Formula, Case, Method, Remark, net per-cycle Co growth at 200 °C [atoms/nm²], net per-cycle Si growth at 200 °C [atoms/nm²]
"thermal ALD of CoSi on Co/Si-terminated CoSi(100) from Co(Me-amd)2, then SiH3Cl", "doses: 10 Pa for 2 s then 100 Pa for 10 s, with 5 s purges, Me-amd: N,N'-dimethylacetamidinate", a mean-field microkinetic model on optB88-vdW//rev-vdW-DF2 (worse than guessing on published processes), "this model missed its lab check; growth from the precursor alone may be false; the precursor already loosens a ligand as it lands; the model has no sink for the precursor's carbon, so any that stays limits growth; unlimited, CVD-like growth from an endless supply of gas, off the film's composition, with solid C favoured; the outcome rests on a by-product's vapour pressure, which is very unsure", 4300, 4.7